DFT results

BaPbZr2O6 in Pmm2 | rSCAN | CBM effective mass 0.68 mₑ
Li3ScF2Cl4 in I4/mmm | r2SCAN meta-GGA (remark: doubtful) | CBM effective mass 2.50 mₑ
ceria (CeO2) in Fm-3m | MS2 (remark: doubtful) | CBM effective mass 3.49 mₑ
GeSi3 in Cm, +1% uniaxial strain along [100], other dimensions held | DFT (PBEsol) (remark: doubtful) | CBM effective mass 0.27 mₑ
HfZrS4, nanosheet | DFT (PBE) (remark: doubtful) | CBM effective mass 0.44 mₑ
Pb3ZnSSe3 in R3m | DFT (PBE) | CBM effective mass 0.32 mₑ
PbTi2SiO8 in P3m1, at 2 GPa | r2SCAN meta-GGA | CBM effective mass 0.83 mₑ
Ga4I7 in R-3m | DFT-LDA | CBM effective mass 0.35 mₑ
Pb3LaTa3O12 in R3m, +1% uniaxial strain along [0001] | DFT (PBEsol) (remark: doubtful: the result may have an error that comes from the set-up or the analysis) | CBM effective mass 0.77 mₑ
Cs2Tl2I3Cl3 in R3m, -1% biaxial strain in the (0001) plane | DFT (PBEsol) | CBM effective mass 0.21 mₑ
TiSi4C5 in R3m | mBJ | CBM effective mass 0.84 mₑ
GeBiSbTe4, nanosheet, +0.5% biaxial strain in its plane | GLLB-SC | CBM effective mass 0.11 mₑ
KScSn2O6 in Amm2 | DFT (PBE) | CBM effective mass 0.22 mₑ
molybdenum dibromide dioxide (MoO2Br2) in Cc | rev-vdW-DF2 (remark: doubtful) | CBM effective mass 0.99 mₑ
Al7N2P3As2 in Imm2 | PW91 | CBM effective mass 0.19 mₑ
Bi2TiWO8 in C2, -1.2% uniaxial strain along [010] | DFT (PBE) | CBM effective mass 0.86 mₑ